Crystal & Space group & Method & Formation energy [eV/atom] & experiment \\
\hline
zinc-blende SrO & F-43m & RPA@r²SCAN & -2.80 & SrO (NaCl type, Fm-3m): formation enthalpy -592 kJ/mol, or -3.068 eV/atom (298 K) \\